{"compound": "CaTaNbRu3", "space_group": "I4/mmm", "method": "PET-OMat-S (machine-learned potential)", "E_form [eV atom⁻¹]": -0.22}
{"compound": "IrSeF", "space_group": "P3m1", "method": "r2SCAN+D3(BJ)", "E_form [eV atom⁻¹]": -0.86}
{"compound": "Mg3Cu2Zn", "space_group": "Cmmm", "method": "LDA", "remark": "doubtful: it includes the strain energy of another functional's geometry", "E_form [eV atom⁻¹]": -0.07}
{"compound": "Sc8Au6ZnIn", "space_group": "C2/m", "method": "PET-OMAD-S (machine-learned potential)", "E_form [eV atom⁻¹]": -0.74}
{"compound": "FeCo2Se4", "space_group": "C2/m", "method": "optB88-vdW", "remark": "doubtful: it includes the strain energy of another functional's geometry", "E_form [eV atom⁻¹]": -0.19}
{"compound": "Nb4Co3Ni3Al2", "space_group": "Pm", "method": "rMS-RPBEl", "remark": "doubtful: it includes the strain energy of another functional's geometry", "E_form [eV atom⁻¹]": -0.33}
{"compound": "Zr2Mo2C3", "space_group": "R-3m", "method": "PET-OMat-S (machine-learned potential)", "E_form [eV atom⁻¹]": -0.25}
{"compound": "IrMn", "space_group": "P4/mmm", "method": "MACE-MPA-0 (machine-learned potential)", "E_form [eV atom⁻¹]": -0.21}